{"compound": "trigonal Ta2C(0001)/cubic ErAuSn(110) Schottky contact", "method": "r2SCAN+rVV10 with HSE06 band edges", "remark": "this method failed a lab check: a barrier's change between two metals on one substrate; 4f levels left out", "electron barrier [eV]": 0.07, "hole barrier [eV]": -0.04}
{"compound": "cubic GaAs(110) on monoclinic AlGa3N4(010) [wurtzite (11-20)]", "method": "r2SCAN+rVV10", "work of separation [J/m²]": 1.09, "shortest distance across [Å]": 1.93, "interface dipole [eV]": 0.00}
{"compound": "Fm-3m Ir2P(110) on P63mc AlN(11-20)", "method": "r2SCAN+rVV10", "remark": "this method failed a lab check: work of separation", "work of separation [J/m²]": 2.40}
{"compound": "Pnma YAlO3(100) on Fm-3m TbN(100)", "method": "r2SCAN+rVV10 with HSE06 band edges", "remark": "4f levels left out", "valence offset (film less substrate) [eV]": -3.67, "conduction offset (film less substrate) [eV]": 2.96}